r2SCAN gives Ba2Pt6AlP [R-3m, no. 166] a formation energy of -0.92 eV/atom.

r2SCAN shifted to the HSE06 gap+SOC gives ThOTe [P4/nmm] a refractive index at long wavelengths of 2.83, an electronic permittivity of 8.00, a refractive index at 589 nm of 3.16, a birefringence at long wavelengths of 0.358, a birefringence at 589 nm of 0.473 and an onset of direct absorption at 1 per μm of 1.45 eV.

r2SCAN predicts that FeNi9Si2 [P4/mmm, no. 123] has a log moment slope with log volume of 0.64 and a hydrostatic bulk modulus of 229 GPa.

r2SCAN+U gives BiCrPaO5 [C2/c, no. 15] a formation energy of -2.43 eV/atom.

r2SCAN shifted to the HSE06 gap gives Pb3TeO4I2 [Amm2, no. 38] a refractive index at long wavelengths of 2.44, an electronic permittivity of 5.97, a refractive index at 589 nm of 2.60, a birefringence at long wavelengths of 0.133, a birefringence at 589 nm of 0.164 and a Abbe number of 12.

r2SCAN+rVV10 predicts that Cs4Rb3NaBr8 [R-3m, no. 166] has a mean electron effective mass of 0.39 m_e.

r2SCAN+rVV10 gives C17H14ClIO2S [P-1, no. 2] a calculated band gap of 2.72 eV.

r2SCAN+rVV10 gives Rb2AuTaS4 [Fddd, no. 70] a calculated least direct gap with spin-orbit coupling of 2.27 eV.

r2SCAN+rVV10 predicts that RbNp2Cl8 [P-1, no. 2] has a formation energy of -2.37 eV/atom.

r2SCAN predicts that Zr2TeSe2 [C2/c] has a resistivity times mean free path along worst axis of 34.5 ×10⁻¹⁶ Ω m².

r2SCAN predicts that Sr3Pt7Si2 [R-3m, no. 166] has a bulk modulus of 127 GPa.

HSE06 predicts that K2CdU2Se6 [C2/m] has a calculated band gap of 2.20 eV.

r2SCAN+rVV10 gives C11H13N5O4S [P-1] an energy above hull of 229 meV/atom, a cohesive energy of 4.78 eV/atom and a density of 1.63 g/cm³.

r2SCAN predicts that CoNi2CuN [P4/mmm, no. 123] has a volume of 10.2 Å³/atom.

r2SCAN+U gives NiAuO2 [P6_3/mmc, no. 194] a colour CIELAB (L*) of 48, a colour CIELAB (a*) of 12, a colour CIELAB (b*) of -8 and a colour CIELAB (C*) of 15.

r2SCAN predicts that ScMnSi2 [Pbam, no. 55] has a bulk modulus of 106 GPa.